First-principles data

ωB97M-V//ωB97X-D3(BJ) run on the gas-phase abstraction Ru(cymene)(chd) + H → Ru(cyclo[C(CH(CH3)2)CHCHC(CH2)CHCH])(chd) + H2, chd: 1,3-cyclohexadiene, cymene: p-cymene (remark: this method missed its lab check on transition metals' reaction enthalpies) finished: enthalpy of reaction at 298 K = -46.3 kJ mol⁻¹, Δ_rG(100 °C, 1 bar) = -53.1 kJ mol⁻¹, Δ_rG(200 °C, 1 bar) = -55.1 kJ mol⁻¹, Δ_rG(300 °C, 1 bar) = -57.2 kJ mol⁻¹, Δ_rG(400 °C, 1 bar) = -59.4 kJ mol⁻¹
a mean-field microkinetic model on r²SCAN+rVV10//rev-vdW-DF2 (worse than guessing on published processes) run on Ir(EtCp)(CO)2/purge/O2/purge/NH3/purge cycle for thermal Ir ALD on Ir(111), doses: 10 Pa for 2 s then 100 Pa for 10 s then 100 Pa for 10 s, with 5 s purges (remark: this model missed its lab check; the precursor already loosens a ligand as it lands; the model has no sink for the precursor's carbon, so any that stays limits growth; no growth of Ir, with solid C favoured; that may be false, as this functional puts deposition too far uphill) finished: net Ir loading per cycle at T = 100 °C = 0.00 atoms/nm², net Ir loading per cycle at T = 200 °C = 0.00 atoms/nm²
r2SCAN meta-GGA run on interstitial H in amorphous InGaZnO4 (cooled at 270 K/ps), charge +1, as a hydroxyl whose O is bonded to In at 2.16 Å, In at 2.25 Å, Zn at 2.26 Å, Zn at 2.45 Å, with the next O 2.25 Å from H (remark: a learned potential made the glass; this method's wavenumbers just missed their lab check) finished: harmonic O-H stretching frequency = 3678 1/cm, d(O–H) = 0.969 Å, net charge on H by Bader partitioning = 0.58 e
r²SCAN+rVV10 run on 2-atom Ag nucleus on a Cu(111) substrate, most favorable adsorption geometry found, cluster unreacted with the surface (remark: this method missed its lab check) finished: average adatom–adatom binding energy per atom of the cluster, isolated-adatom reference (positive = attractive) = 0.06 eV, detachment energy of one atom to an isolated adatom = 0.11 eV, E/atom above the bulk metal = 0.39 eV, cohesive energy per atom of the adsorbed cluster, including its bonding to the surface, vs. free atoms (positive = bound) = 2.78 eV
r²SCAN on r²SCAN+rVV10 geometries run on bare (100)-oriented silicon surface with asymmetric dimers in a primitive (2×2) pattern, surface Si atom (bonded to 3 Si, and to Cl of the adsorbate; 0.4 Å below the adsorbate-free surface's top heavy atom; one of 2 alike) beside intact adsorbed AlMeCl2, 0.85 nm⁻² coverage (remark: at best metastable, as a reacted form is lower) finished: Si Bader charge (ground state) = 0.12 e, Q_Bader of Si (final state, incl. core-hole charge) = -0.73 e
ωB97M-V//r²SCAN+rVV10 run on amorphous HfO2 with 6.7 OH per nm², tetrakis(ethylmethylamido)hafnium adsorbed on a full inhibitor layer of butanethiol (bound by BuSH + OH* → C4H9S* + H2O; 3.3 per nm²), less one molecule per cell,, 1.19 nm² cell (remark: not checked against measurements; one patch of a glass that a learned potential made) finished: molecular ΔE_ads (negative for binding) = -1.32 eV
DFT (PBEsol) run on Pca2₁ Hf0.5Zr0.5O2 with 6.25% Y on cation sites, compensated by vacancies on 1.56% of O sites, (001) film with ε_xx = ε_yy = -1% in the film plane, one quasirandom Hf15Zr15Y2O63 supercell, monodomain, index 1 for the long axis, index 3 for the polarization direction relative to fluorite (remark: not checked against measurements) finished: second-order elastic constant C44 = 82 GPa, second-order elastic constant C55 = 82 GPa, second-order elastic constant C66 = 120 GPa
LDA + Kubo-Greenwood on PBEsol geometries run on intermetallic Al3V (I4/mmm, no. 139), atomic site-swapping disorder, tetragonal D0_22, chemical long-range order 0.75 (ordered: 1, random: 0), frozen lattice, mean over directions (remark: not checked against measurements; unreliable and perhaps mostly an artifact, as the method gives even the perfect crystal a sizable resistivity; the host has few or slow carriers, so it may be off severalfold; run without spin, though such a defect may be magnetic) finished: ρ_res = 250 μΩ-cm
transition-state theory on r²SCAN+rVV10 run on amorphous SiO2 with 4.1 OH per nm², MoCl5 adsorbed on a full inhibitor layer of methanesulfonic acid (bound by MeSO3H + OH* → CH3SO3* + H2O; 3.4 per nm²), less one molecule per cell,, 1.45 nm² cell (remark: not checked against measurements; one patch of a glass that a learned potential made; the slab has a lower form; with estimated vibrations) finished: Arrhenius activation energy of molecular desorption at 400 °C = 0.93 eV, log10(A_des / s⁻¹) for molecular desorption at 400 °C = 18.2, log10 of the first-order rate constant for molecular desorption in s⁻¹ at 250 °C = 9.2, log10 of the first-order rate constant for molecular desorption in s⁻¹ at 400 °C = 11.2, log10 of the first-order rate constant for molecular desorption in s⁻¹ at 550 °C = 12.5
DFT (PBEsol) run on Ge-substituted Pca2₁ Hf0.5Zr0.5O2, 6.25% of cation sites, -2% biaxial strain relative to the polar phase's (001) plane, lowest-energy orientation for this phase, one Hf15Zr15Ge2O64 SQS cell (remark: not checked against measurements) finished: smallest pseudocubic lattice constant = 4.914 Å, middle pseudocubic lattice parameter = 5.162 Å, max(a_pc, b_pc, c_pc) = 5.275 Å
r²SCAN+rVV10 run on wurtzite Al0.67Sc0.33N with Be on 12.5% of the cation sites and compensating vacancies on 4.17% of the N sites, stress-free, one quasi-random Al26Sc16Be6N46 cell finished: CN_eff(N) = 3.6, average bond length of N = 1.906 Å
r2SCAN meta-GGA run on an O vacancy holding two H in amorphous Ga-Zn oxide (Ga:Zn = 1:2), mean over sites (remark: a learned potential made the glass; not checked against measurements; the RPA puts such levels lower in energy) finished: transition level (+2/0) below E_c = -0.20 eV, trap depth below E_C of the (+2/0) level, after any downhill migration hop in each charge state = -0.15 eV